DFT results

r²SCAN+rVV10 gives the reaction Si(nPr)(OMe)3 → C6H15O3Si* + H* (by C-H scission, with the H going to the surface's N; Si(nPr)(OMe)3 = trimethoxy(propyl)silane) on bare cubic TaN(100), distorted (1.54 nm² cell) (remark: not checked against measurements; a structure isn't fully relaxed; the ideal slab's distortion is peculiar to this cell) a reaction energy from the separated reactants to the adsorbed products of -2.79 eV.

rev-vdW-DF2//r²SCAN+rVV10 predicts that the reaction O-H* + Ru(tmm)(CO)3 → O-Ru(CO)3(tmm·H)* (Ru(tmm)(CO)3 = tricarbonyl(trimethylenemethane)ruthenium) at a full inhibitor layer of aniline (bound by aniline + OH* → C6H6N* + H2O; 2.7 per nm²), less one molecule per cell, on amorphous MoO₃ with 4.1 × 10¹⁴ OH/cm² (model of Mo native oxide) (cell footprint 1.46 nm²) (remark: not checked against measurements; a structure isn't fully relaxed; one patch of a glass that a learned potential made) has a reaction energy from the separated reactants to the adsorbed products of -0.32 eV.

ωB97M-V//r²SCAN+rVV10 gives the reaction O-H* + Zr(NMe2)4 → O-Zr(NMe2)3* + HNMe2 (Zr(NMe2)4 = tetrakis(dimethylamido)zirconium) at a full inhibitor layer of butanethiol (bound by BuSH + OH* → C4H9S* + H2O; 3.0 per nm²) on hydroxylated (-111) surface of monoclinic ZrO₂, with 4.5 bridging OH groups per nm² (cell footprint 1.33 nm²) (remark: not checked against measurements; other bonds change too) a reaction energy from the separated reactants to the adsorbed products of -1.55 eV and an energy of the separated products relative to the separated reactants of -1.78 eV.

rev-vdW-DF2//r²SCAN+rVV10 predicts that the reaction [C7H8N]* + MoCl5 → Cl* + [C7H8N]MoCl4* at a full inhibitor layer of p-toluidine (bound by toluidine → C7H8N* + ½ H2; 5.6 per nm²), less one molecule per cell, on bare (100) face of TiN (cell footprint 1.78 nm²) (remark: not checked against measurements) has an energy of the separated products relative to the separated reactants of 0.69 eV.

HSE06-D3(BJ)//r²SCAN+rVV10 gives the reaction Ru(PhEt)* + H2 → Ru(H2)* + PhEt (with the co-reactant's H-H bond parted) on AlN(0001), with NH2 on three in four of the top Al atoms and NH3 on the rest, carrying the product of Ru(PhEt)(Et-chd) → Ru(PhEt)* + Et-chd (cell footprint 1.00 nm²) (remark: not checked against measurements; the polar slab has an unscreened field; the precursor's own reaction is doubtful) an energy of the separated products relative to the separated reactants of 0.62 eV.

r²SCAN+rVV10 gives the reaction C5H7O2* + H* → Hacac at a full inhibitor layer of acetylacetone (enol) (bound by Hacac + OH* → C5H7O2* + H2O; 2.5 per nm²) on native-oxide model for ruthenium consisting of a disordered RuO₂ layer on Ru(0001) with 3.8 OH per square nanometre (cell footprint 1.57 nm²) (remark: this method missed its lab check on layers' densities and losses; one patch of a glass that a learned potential made; other bonds change too) an energy change of reaction, with the products still adsorbed of 1.56 eV, an overall reaction energy to the desorbed, non-interacting products of 2.88 eV and a product desorption energy of 1.31 eV.

rev-vdW-DF2//r²SCAN+rVV10 predicts that the reaction Si2Cl6 → Si2Cl5* + Cl* at a full inhibitor layer of butanethiol (bound by BuSH → C4H9S* + ½ H2; 6.1 per nm²), less one molecule per cell, on bare W(110) slab (cell footprint 1.48 nm²) (remark: not checked against measurements; other bonds change too; the inhibitors move aside, over an unknown barrier; the reference layer relaxed to a lower form) has a reaction energy from the separated reactants to the adsorbed products of -0.19 eV.

HSE06-D3(BJ)//r²SCAN+rVV10 gives the reaction O-H* + InCp → O-In* + CpH (InCp = (cyclopentadienyl)indium) on amorphous HfO2 with 6.7 OH per nm² (1.19 nm² cell) (remark: not checked against measurements; one patch of a glass that a learned potential made) a reaction energy from the separated reactants to the adsorbed products of -0.69 eV, an energy of the separated products relative to the separated reactants of -0.17 eV and a product desorption energy of 0.52 eV.